{"compound": "FeB-type titanium monosilicide", "system": "(001) surface plane, 14.9 Å film", "method": "PBEsol", "workfunction [eV]": 4.1}
{"compound": "PtPdSi2", "space_group": "Pmn21", "system": "(010) surface, 16.6 Å film", "method": "vdW-DF", "workfunction [eV]": 4.9}